Computed values

BaCa2 (space group Immm) by DFT-r2SCAN -> calculated VBM–CBM gap 0.00 eV
rutile NiF2 (space group P42/mnm) by GW (G₀W₀@r2SCAN) -> calculated VBM–CBM gap 6.52 eV; vs measured: band gap 9.0 eV
C14H14F2N2NiO10S2 (space group P-1) by r2SCAN+rVV10 -> calculated VBM–CBM gap 2.93 eV
Cd(OH)F (cadmium hydroxide fluoride) (space group P212121) by DFT-HSE06 -> calculated VBM–CBM gap 3.80 eV